DFT results

formula, case, theory, remark, result
baddeleyite-type HfO2, "interstitial Cu (Cu_i), spin-1/2 center with charge 0 and roughly C1 symmetry", PBEsol on HSE06 geometries, this charge is never the stable one, net spin on all the Cu atoms 0.25 electrons; net spin on all the Hf atoms 0.37 electrons; net spin on all the O atoms 0.37 electrons
rutile (TiO2), "Cu substitutional on Ti (CuTi), charge -1, spin 1, about D2h symmetry", r2SCAN on HSE06 geometries, -, net spin on all the Cu atoms 1.01 electrons; net spin on all the O atoms 0.95 electrons; net spin on all the Ti atoms 0.04 electrons